Simulation summary

Within HSE06, B2 CoGa is found to have an electronic density of states near the Fermi level (within about 0.4 eV) of 0.349 states/eV per atom.
orthorhombic Ni$_2$SnSb in Amm2 was studied in r²SCAN, where its electronic density of states near the Fermi level (within about 0.4 eV) equals 0.470 states/eV per atom.
Within r²SCAN, HfZrTi2Ir2 in Pmma (2 + 2 superlattice) is found to have an electronic density of states near the Fermi level (within about 0.4 eV) of 0.690 states/eV per atom.
orthorhombic SrLaRh in Cmcm was studied in BEEF-vdW, where its electronic density of states near the Fermi level (within about 0.4 eV) equals 0.764 states/eV per atom.